Crystal, Case, Functional, Remark, ⁶⁷Zn quadrupole coupling C_Q (eQV_zz/h) [MHz], EFG tensor asymmetry
amorphous form of InGaZnO₄, "Zn atom (bonded to 4 O; 3.30 Å from the defect) at an O vacancy holding one H (charge +1; as H on metal; the missing O was bonded to 2 In, 1 Ga and 1 Zn; nearest metals Ga at 1.7 Å, In at 2.4 Å, Zn at 2.6 Å, In at 2.8 Å and Zn at 3.2 Å)", DFT-r2SCAN, such values missed their lab check; a learned potential made the glass, 18.6, 0.19